DFT results

* UO2 (Fm-3m): optB86b-vdW calculated bandgap energy 0.00 eV; vs lab value: band gap 2.3 eV
* scheelite-type barium molybdate(VI) (I41/a), at the r²SCAN equilibrium geometry: HISS calculated bandgap energy 6.31 eV; vs lab value: optical gap 4.5 eV (scheelite, powder, ball-milled 5 h at 500 rpm, crystallite size 24 nm, UV-Vis absorption)